Formula; Space group; Case; Theory; Remark; Result
IrAl; Pm-3m; (210) surface, outer planes as cut: Al/Ir/Al/Ir at depths of 0.0/0.7/1.3/2.0 Å; r²SCAN+rVV10//rev-vdW-DF2; not checked against measurements; work function 4.2 eV
a-InGaZnO (In:Ga:Zn = 2:1:1); -; "Zn atom (bonded to 3 O and 1 H; to 5 O without the defect; 1.88 Å from the defect) at an O vacancy holding two H (charge 0; as two H on metals; the missing O was bonded to 2 Ga and 1 Zn; nearest metals Ga at 1.9 Å, Zn at 1.9 Å, Ga at 2.2 Å, Ga at 2.8 Å and In at 3.6 Å)"; r2SCAN meta-GGA; "such values missed their lab check; a learned potential made the glass; includes a lasting rearrangement of the glass; the sign means little, as η is near 1"; "⁶⁷Zn quadrupolar coupling constant C_Q 32.6 MHz; η (EFG) 1"
BH2/Mo(110) adsorption system; -; -; RPBE//rev-vdW-DF2; the same calculation in rev-vdW-DF2 missed its lab check; ΔE_f [BH3(g)/H2(g) reference] -2.05 eV
amorphous TiO2 with 4.1×10¹⁴ OH/cm²; -; butylphosphonic acid adsorbed, A = 1.46 nm² per cell; optB88-vdW//r²SCAN+rVV10; "not checked against measurements; one patch of a glass that a learned potential made"; molecular E_ads, negative for exothermic adsorption -2.23 eV
1T-HfS2; P-3m1; F on S's site; r²SCAN+rVV10 with HSE06 band edges; "a further charge may be stable; this method missed its lab check"; "max. stable charge state q 1 e; lowest stable net charge 0.00 e"
HZO; Pc; platinum at the hafnium position (PtHf), spin magnetic moments of 1 and 0 μB in charge states -1 and -2, respectively, metastable in charge state -1; DD-r²SCAN; "the host also self-traps holes; such values missed their lab check"; "vertical optical emission energy, defect to valence band, charge -2 before capture 1.34 eV; vertical excitation energy from the VBM to the defect level, initial charge state -1 3.77 eV"
the reaction Ru(C2H5)Cp(CO)2* + O* → Ru(C2H4)Cp(CO)2* + OH* on Ru(10-15); -; -; rev-vdW-DF2; this method missed its lab check; reaction barrier referenced to the separately adsorbed reactants 2.08 eV
a-SiO2 surface at a coverage of 4.1 OH/nm²; -; "band of the wag of CH2 bonded to C and N (mixed with the umbrella of CH3 bonded to C; 3 modes per cell) at the reacting site after the step O-H* + Hf(NEtMe)4 → O-Hf(NEtMe)3* + HNEtMe, in-plane cell area of 1.5 nm²"; r²SCAN+rVV10; "not checked against measurements; one small patch, and a learned potential made the glass; the product may have lower forms"; per-cell infrared absorption intensity for light polarized normal to the surface 9.8 km/mol
gas-phase dissociation HfCp(OMe)2⁻ → HfCp(OMe) + OCH3⁻; -; -; ωB97M-V//ωB97X-D3(BJ); "not checked against measurements; spin-contaminated; more diffuse functions might bind the anion more; the ion is at best metastable"; ΔE of dissociation at 0 K 3.42 eV
pristine W(110); -; "tetrakis(dimethylamido)hafnium adsorbed on a full inhibitor layer of 1,2-ethanedithiol (bound by ethanedithiol → C2H4* + 2 S* + H2; 2.0 per nm²), A = 1.48 nm² per cell"; r²SCAN+rVV10; the inhibitors move aside, over an unknown barrier; "d_min(Hf_molecule–S_inhibitor) 3.00 Å; h(Hf) of the precursor above the uppermost heavy atom of the unperturbed layer 2.8 Å; net Bader charge of the adsorbed molecule 0.13 e"
wurtzite GaN with Sc on 50% of the cation sites; -; (0001) film at +2% biaxial strain, one quasi-random Ga24Sc24N48 cell, uniform polarization reversal through the layered hexagonal structure; r2SCAN meta-GGA; "the same calculation in r2SCAN+rVV10 missed its lab check; real films switch at far lower fields"; "intrinsic coercive field for forward switching, from the steepest slope of the energy path 11.2 MV/cm; intrinsic switching field from the maximum slope of the energy path, backward 11.0 MV/cm"
Y- and F-doped o-ZrO2 (Pca2₁), Y on 3.12% of cation sites and F on 1.56% of anion sites; -; stress-free, Zr31YO63F SQS supercell, one configuration; HSE06 hybrid DFT; not checked against measurements; "lattice constant a 5.276 Å; b-axis lattice constant 5.066 Å; c-axis lattice parameter 5.096 Å"
amorphous In-Ga-Zn oxide (In:Ga:Zn = 2:1:3); -; "In atom (bonded to 5 O; to 6 O without the defect; 2.44 Å from the defect) at an O vacancy holding one H (charge +1; as H on metal; the missing O was bonded to 2 In and 2 Zn; nearest metals In at 1.9 Å, Zn at 1.9 Å, In at 2.4 Å, Zn at 2.4 Å and Zn at 3.7 Å)"; HSE06 on r²SCAN geometries; "such values missed their lab check, which had only other elements; a learned potential made the glass"; C_Q (e²qQ/h) of ¹¹⁵In -144 MHz
otherwise hydrogen-terminated Si(110) surface; -; reaction SiHCl3(g) → SiHCl2* + Cl* (dissociative adsorption) at two bonded surface atoms (bare Si and bare Si), A = 1.25 nm² per surface cell; transition-state theory on HSE06-D3(BJ)//r²SCAN+rVV10 with a ωB97M-V cluster correction; r2SCAN+rVV10 missed its lab check on barriers; "log10 r (r in s⁻¹ per free site), from the gas phase at 1 Torr and 400 °C 2.3; log10 r (r in s⁻¹ per free site), from the gas phase at 1 Torr and 600 °C 2.1; log10 r (r in s⁻¹ per free site), from the gas phase at 1 Torr and 800 °C 2.0; log10 r (r in s⁻¹ per free site), from the gas phase at 1 Torr and 1000 °C 1.9; log10 k (s⁻¹) for barrier crossing from the adsorbed state, 400 °C 10.0; log10 k (s⁻¹) for barrier crossing from the adsorbed state, 600 °C 10.4"
hydrogenated amorphous carbon (a-C:H) with 36% H (modelled as C96H54); -; one triplet O2 molecule, at one cell's bottleneck, in a ring of 23 C atoms, centred 1.54 Å from the nearest atom of the undisturbed glass, closest contact O to H 2.02 Å, at the transition state; r²SCAN+rVV10; "the glass is a bond-switching model; the search can miss sites where the gas takes an electron or reacts; the top is approximate, as no saddle converged"; "net AIM charge on the molecule -0.23 e; fraction of the free-molecule spin retained on the molecule 0.87; intramolecular bond length 1.246 Å; Δr_max of the host atoms 0.69 Å; strain energy E_strain of the host glass 0.62 eV"
Cl at an interstitial site in amorphous In-Ga-Zn oxide (In:Ga:Zn = 5:1:6 at. ratio); -; at a site where it rests at charge -1 as a chloride ion, with Cl bonded to Zn at 2.32 Å, In at 2.52 Å, Zn at 2.60 Å, Zn at 2.79 Å, Fermi level at the conduction band minimum, against ½Cl2; DD-PBE0; "a learned potential made the glass; not checked against measurements; one site in one model"; formation energy of the defect in the -1 charge state -0.95 eV